| formula | symmetry | theory | remark | enthalpy of mixing ΔH$_{mix}$ from the Cmc21 end members Mg$_2$SiO$_4$ and Zn$_2$SiO$_4$ [meV per atom] |
|---|---|---|---|---|
| MgZnSiO4 | Cmc21 | HSE06 | doubtful: the cell and its end members may not have kept one structure | 0.888 |
| monoclinic Mg3 O8 Si2 Zn1 | Cm, #8 | HSE06 | doubtful: the cell and its end members may not have kept one structure | 0.439 |